First-principles data

* strontium aluminum hafnium oxide (SrAl₂HfO₆) (R32): MACE-MPA-0 (machine-learned potential) cell volume per atom 11 Å^3/atom
* barium rhodium niobium oxide (Ba₃RhNbO₇) (I4mm): MACE-MPA-0 (machine-learned potential) cell volume per atom 16 Å^3/atom